Compound, Symmetry, System, Theory, Result
Ta3N, P6322, partner: MgO(001), "a learned potential, on a structure that it relaxed and DFT didn't", "work of adhesion to MgO(001) by a learned potential, on a structure that it relaxed and DFT didn't 1.38 J/m²; wetting ratio with MgO(001) by a learned potential, on a structure that it relaxed and DFT didn't 0.22; energy of the interface with MgO(001) by a learned potential, on a structure that it relaxed and DFT didn't 2.97 J/m²"
MnHf3N4, Pm-3m, partner: MgO(001), "a learned potential, on a structure that it relaxed and DFT didn't", "work of adhesion to MgO(001) by a learned potential, on a structure that it relaxed and DFT didn't 2.12 J/m²"